First-principles data

At the harmonic transition-state theory on optB88-vdW//rev-vdW-DF2 level, the surface reaction Cp(ads) → CHCHCHCHCH(ads) on Cu(111) (remark: the same calculation in rev-vdW-DF2 missed its lab check on barriers) shows a base-10 logarithm of the forward reaction rate constant in s⁻¹ at 200 °C of -8.3, a base-10 logarithm of the forward reaction rate constant in s⁻¹ at 300 °C of -4.7, a base-10 logarithm of the forward reaction rate constant in s⁻¹ at 400 °C of -2.2 and a log10 kb(300 °C) in s⁻¹, backward reaction of 9.1.